1. Ga8 Mg1 Pd6, (10-11)-oriented film, thickness t ≈ 12 Å (ordered-cell indices), Sn substitution at the outermost Ga sites: DFT-PBEsol mean nearest-neighbor separation 2.506 Å, vertical distance between the top and bottom atoms 11.31 Å, shortest interatomic distance between a substituted site and the remainder of the film 2.657 Å